CrAsBr (space group R3m) | PBEsol | largest spin moment on one atom 2.506 μB
Ga1 Li1 Te2 (space group R3m) | PBEsol (remark: doubtful) | density of states within about 0.2 eV of the Fermi level 0.051 states/eV per atom
Al1 As1 In1 P1 (space group P3m1), Si_As center, 1 in every 9 substituted | PBE | substitution energy 1.44 eV
AlBr3 (space group C2/m), sheet, 1 layer | HSE06@PBE | computed band gap 5.19 eV